DFT results

1. NaFeH₃ (P6₃/mmc), spins 90° spiral: AM05 magnetic moment 0.00 μB per atom
2. LaIrPd (Imma): r2SCAN density 12.53 g/cm³, mean distance to the nearest neighbour 2.885 Å, lattice constant a 5.438 Å, lattice constant b 5.473 Å, lattice constant c 7.797 Å, mean distance from the Pd site to its 6 nearest neighbours 2.734 Å
3. C₁₈H₁₂N₂Se₂ (P-1): r²SCAN+D3(BJ) (remark: doubtful: it relaxed to a cell whose proportions differ from the given one's by over 8%) lowest optical phonon at the zone centre (negative if imaginary) 44.54 cm⁻¹
4. PbGe₃Te₄ (Pm): r²SCAN-L formation energy -0.15 eV per atom